First-principles data

At the r2SCAN level, Ti3Pd2Al3 [Immm] (remark: metallic, and in good metals electrons carry most of the heat) shows a K/G of 2.23, a longitudinal speed of sound of 6.02 km/s, a speed of sound (transverse waves) of 3.19 km/s, a mean sound speed of 3.57 km/s, a Debye temperature (ΘD) of 425 K and a minimum lattice thermal conductivity κ_min of 1.1 W/m-K.
At the r2SCAN level, Ir1 Pd1 V2 [#123] (remark: metallic, and in good metals electrons carry most of the heat) shows a K/G of 1.93, a longitudinal speed of sound of 5.50 km/s, a speed of sound (transverse waves) of 3.04 km/s, a mean sound speed of 3.39 km/s, a Debye temperature (ΘD) of 419 K and a minimum lattice thermal conductivity κ_min of 1.1 W/m-K.